According to PBEsol+DMFT, ordered Co₃Al₀.₅Ga₀.₅ (P4/mmm) has a max. long-lived d moment (PM state) of 0.866 μB, a largest instantaneous d-shell magnetic moment of 1.607 μB and a m*/m_band of 2.036. At the PBEsol+DMFT level, ZnNi₂Pd (P4/mmm) shows a max. long-lived d moment (PM state) of 0.404 μB, a largest instantaneous d-shell magnetic moment of 0.998 μB and a m*/m_band of 2.618. According to PBEsol+DMFT, Cu₃Ni₂Co₂ (Imm2) (at 8 GPa) has a max. long-lived d moment (PM state) of 1.126 μB, a largest instantaneous d-shell magnetic moment of 1.658 μB and a m*/m_band of 2.691. According to PBEsol+DMFT, Ge₂Cu₃ZnO₆ (P4mm) (on the lattice of Ge2Sn3ZnO6) has a max. long-lived d moment (PM state) of 0.827 μB and a largest instantaneous d-shell magnetic moment of 0.933 μB. According to PBEsol+DMFT, Sn₃VS₇Se (P3m1) (-3% biaxial strain in the (0001) plane, other dimensions held) has a max. long-lived d moment (PM state) of 1.097 μB, a largest instantaneous d-shell magnetic moment of 1.972 μB and a m*/m_band of 1.987. At the PBEsol+DMFT level, chromium selenide bromide (C2/m) shows a max. long-lived d moment (PM state) of 3.266 μB and a largest instantaneous d-shell magnetic moment of 3.463 μB. According to PBEsol+DMFT, NiCs₂IClBr₂ (Pm) has a max. long-lived d moment (PM state) of 1.842 μB and a largest instantaneous d-shell magnetic moment of 1.885 μB. At the PBEsol+DMFT level, CrHf₈ (I4/mmm) (on the lattice of Nb8Cr) shows a max. long-lived d moment (PM state) of 0.559 μB, a largest instantaneous d-shell magnetic moment of 2.029 μB and a m*/m_band of 1.096.